In2ScKBr6 (space group R3, #146), under 6 GPa pressure by evGW@r2SCAN -> computed energy band gap 4.47 eV
FeY6Sb2 (space group P-62m, #189) by HSE12 -> density of states within about 0.2 eV of the Fermi energy 0.496 states/eV per atom, spin polarization P close to the Fermi level 49.68 %, maximum spin magnetic moment on a single atom 2.984 μ_B
Pb2SnHgS4 (space group P2/m) by MS1 (remark: doubtful: it includes the strain energy of another functional's geometry) -> formation energy -0.28 eV per atom
Al8Au (space group I4/mmm, #139) by PET-MAD-S 1.6 (machine-learned potential) -> formation energy -0.08 eV per atom
Hf3Ga2 (space group P4/mbm), on the lattice of Hf3Si2 by DFT-HSE06 -> computed energy band gap 0.00 eV
Heusler InPd2Mn by DFT-HSE06 -> net spin moment 1.16 μB per atom
SnNbS2Se2 (space group P-3m1, #164), biaxial ε_∥ = +0.5%, (0001) plane by vdW-DF-cx -> density of states within about 0.2 eV of the Fermi energy 0.387 states/eV per atom
CoGe2 (space group I4/mcm) by PET-OMat-S (machine-learned potential) -> arithmetic mean of the Voigt and Reuss shear moduli 66.42 GPa, Hill Young's modulus E_H 169.5 GPa, elastic stiffness constant C11 255.1 GPa, elastic stiffness constant C12 72.26 GPa, elastic stiffness constant C13 62.74 GPa, elastic stiffness constant C33 232.2 GPa